1. a-In–Ga–Zn–O with cation ratio In:Ga:Zn = 2:1:1, Ga atom (bonded to 5 O; 3.89 Å from the defect) at an O vacancy holding two H (charge 0; as two H on metals; the missing O was bonded to 3 In and 1 Zn; nearest metals In at 2.0 Å, In at 2.2 Å, In at 2.3 Å, Zn at 3.1 Å and Ga at 3.6 Å): r2SCAN (remark: not checked against measurements; a learned potential made the glass; with the core hole its sign may differ) initial-state Ga 1s binding-energy shift (relative to its element's mean in the defect-free film) 0.30 eV, initial-state Ga 1s binding-energy shift (relative to the same atom without the defect) 0.09 eV